[HISS] ScSeCl in Pmmn, sheet, 3 layers: electron affinity = 4.17 eV